First-principles data

We ran DD-r2SCAN on the As-Hf pair (As(Si)–Hf(Si)) in α-quartz SiO2 (space group P3_221, no. 154) (minimum-energy configuration at every charge state) (remark: not checked against measurements) and found that its P_min (q = +1, EF at VBM), lowest principal value of the elastic dipole tensor Pij (P > 0 for expansion) is -2.2 eV, its second-largest principal value of the elastic dipole tensor Pij at q = +1 with the Fermi level at the valence band edge (positive sign for expansion) is 4.5 eV and its largest eigenvalue of the defect force-dipole tensor at charge +1, with the Fermi level at the valence band edge (positive when the defect expands the lattice) is 9.7 eV.
When the Y-vacancy pair (Y(Zr)–V(O)) in baddeleyite (ZrO2) (minimum-energy configuration at every charge state) is calculated with r2SCAN meta-GGA (remark: not checked against measurements), the P_min (q = -1, EF at VBM), lowest principal value of the elastic dipole tensor Pij (P > 0 for expansion) is 3.6 eV, the second-largest principal value of the elastic dipole tensor Pij at q = -1 with the Fermi level at the valence band edge (positive sign for expansion) is 5.0 eV and the largest eigenvalue of the defect force-dipole tensor at charge -1, with the Fermi level at the valence band edge (positive when the defect expands the lattice) is 9.4 eV.
We ran r2SCAN meta-GGA on the Y-vacancy pair (Y(La)–V(O)) in hexagonal La2O3 (space group P-3m1, no. 164) (minimum-energy configuration at every charge state) (remark: not checked against measurements) and found that its P_min (q = +2, EF at VBM), lowest principal value of the elastic dipole tensor Pij (P > 0 for expansion) is -7.2 eV, its second-largest principal value of the elastic dipole tensor Pij at q = +2 with the Fermi level at the valence band edge (positive sign for expansion) is -7.2 eV and its largest eigenvalue of the defect force-dipole tensor at charge +2, with the Fermi level at the valence band edge (positive when the defect expands the lattice) is 1.2 eV.
We ran HSE06 hybrid DFT on the Cd-Mg pair (Cd(Ga)–Mg(Ga)) in hexagonal GaN (minimum-energy configuration at every charge state) (remark: not checked against measurements) and found that its P_min (q = -1, EF at VBM), lowest principal value of the elastic dipole tensor Pij (P > 0 for expansion) is 11.1 eV, its second-largest principal value of the elastic dipole tensor Pij at q = -1 with the Fermi level at the valence band edge (positive sign for expansion) is 16.1 eV and its largest eigenvalue of the defect force-dipole tensor at charge -1, with the Fermi level at the valence band edge (positive when the defect expands the lattice) is 16.7 eV.